DFT results

Task: estimate the MACE-MPA-0 (machine-learned potential) result for orthorhombic MgBeZnTe3 [No. 44].
Answer: frequency of the highest optical mode at Γ in the computed cell 474.9 1/cm

Q: What does DFT-r2SCAN give for rhombohedral Zr3Te2Se [No. 155]?
A: The frequency of the highest optical mode at Γ in the computed cell is 230.3 1/cm and the excess enthalpy over a mechanical mixture of P-6m2 ZrTe and P-6m2 ZrSe is 44.26 meV/atom.

Task: estimate the optB88-vdW result for AuGaTeSe [I212121].
Answer: frequency of the highest optical mode at Γ in the computed cell 196.0 1/cm

Q: What does DFT-HSE06 give for rhombohedral MnPtCl6 [No. 148]?
A: The frequency of the highest optical mode at Γ in the computed cell is 348.4 1/cm.

Task: estimate the DFT (LDA) result for orthorhombic Al4P3Sb [No. 25].
Answer: frequency of the highest optical mode at Γ in the computed cell 434.6 1/cm

Q: What does DFT-PBEsol give for monoclinic ScInGa2N4 [No. 8]?
A: The frequency of the highest optical mode at Γ in the computed cell is 639.9 1/cm.

Task: estimate the DFT-HSE06 result for rhombohedral BaSr2Ca3As6 [No. 155].
Answer: frequency of the highest optical mode at Γ in the computed cell 231.4 1/cm and excess enthalpy over a mechanical mixture of P-6m2 BaCaAs2 and P-6m2 SrCaAs2 6.256 meV/atom

Task: estimate the DFT-r2SCAN result for triclinic RbScC2S4O2 [No. 2] (remark: doubtful: two programs disagree under PBEsol).
Answer: frequency of the highest optical mode at Γ in the computed cell 1427 1/cm